Simulation summary

LDA run on Mn₄AlZn₃ [Im-3m] finished: density of states within about 0.4 eV of the Fermi energy = 0.696 states/eV per atom, near-EF spin polarization = -52.94 %, maximum atom-resolved spin moment = 2.389 Bohr magnetons, MAE (positive for easy axis) = 0.000 meV atom⁻¹, uniaxial magnetocrystalline anisotropy constant Ku (positive for easy axis) = 0.000 MJ/m³, μ_orb of the most magnetic element = 0.032 Bohr magnetons